Simulation summary

Q: What does r2SCAN give for CuAg2Al6 in Immm, orthorhombic?
A: The absorptive part of the interband relative permittivity at 0.5 eV is 61, the absorptive part of the interband relative permittivity at 0.75 eV is 20, the absorptive part of the interband relative permittivity at 1 eV is 7.9, the absorptive part of the interband relative permittivity at 1.25 eV is 4.5, the absorptive part of the interband relative permittivity at 1.5 eV is 4.6 and the absorptive part of the interband relative permittivity at 2 eV is 7.9.